Calculations on TaNb2Co9 (space group R-3m, No. 166) with MACE-MPA-0 (machine-learned potential) yield a VRH shear modulus G of 97.88 GPa, an isotropic Young's modulus in the Voigt–Reuss–Hill (VRH) scheme of 257.5 GPa, an elastic modulus C11 of 389.3 GPa, an elastic modulus C12 of 180.9 GPa, an elastic modulus C13 of 143.8 GPa and an elastic modulus C33 of 378.3 GPa.
With HSE, we obtain for the Rb2NaRhCl6 (10-10) surface (space group P-3m1, No. 164) (t_film = 12.0 Å) a surface energy σ of 0.10 J m-2.
With r²SCAN, we obtain for a neutral Cr-on-Y antisite defect in Y2CrMnO6 (space group P21/c, No. 14) (40-atom cell, μi = μi(pure element)) (remark: not the ground state) an energy of formation of 5.35 eV.
Calculations on a (100)-oriented film of Ba2OHI (≈12-Å-thick layer, indices in the ordered crystal's lattice basis) with GGA-PBEsol yield an electron affinity χ of 1.39 eV.
With TM, we obtain for the ScWN3 (010) surface (space group P21/m, No. 11) (t_film = 6.9 Å) a calculated minimum vertical band gap of 1.503 eV.
With GGA-PBEsol, we obtain for SbAsP6 (space group R3, No. 146) (remark: doubtful) an electron effective mass of 0.25 m₀.
Calculations on a neutral Ru monovacancy (next to 4 Al, 2 Nb and 2 Ti) in TiNb2Ru6Al3 (space group I4/mmm, No. 139) (simulation box of 24 atoms) with HSE03 yield an average DOS within approximately ±0.4 eV of the Fermi level of 0.230 states/eV per atom.
With r2SCAN+D3(BJ), we obtain for a neutral Sb-on-In antisite in InAl2As2Sb (space group I-4m2) (54-atom cell) a calculated ε(lowest unoccupied) − ε(highest occupied) of 0.131 eV.